Calculated properties

Compound	Symmetry	Case	Method	Remark	Result
Mg4N2Se	No. 63	-	LDA	doubtful: it includes the strain energy of another functional's geometry	formation energy -1.1 eV/atom
CoRh3As4P4	P1	-	rev-vdW-DF2	-	calculated bandgap 0.3 eV
Cu2GeMnS4	No. 121	-	PET-OMat-S (machine-learned potential)	-	Hill-averaged shear modulus GH 28.48 GPa; Hill-averaged Young's modulus 75.57 GPa; elastic constant C11 97.15 GPa; elastic constant C12 67.14 GPa; elastic constant C13 57.97 GPa; elastic constant C33 94.51 GPa
In4N3P	No. 6	-	PET-MAD-S 1.6 (machine-learned potential)	-	volume 18 Å³/atom
PtS2F2	C2/m	at 3 GPa	r2SCAN+rVV10	-	volume 17 Å³/atom
TaNb3As2P2	C2	+1.5% biaxial strain in the (001) plane	r²SCAN	-	distance from P to its farthest first-shell neighbor 2.610 Å; lattice strain Δd/d0 of the (001) planes -0.627 %
cubic NaO3Ta	-	-	HSE	doubtful	direction-averaged hole mass mh (harmonic mean) 1.539 m0
Al3Ta2Zn3	No. 47	on the lattice of Hf2Zn3Al3	r²SCAN	-	calculated bandgap 0.0 eV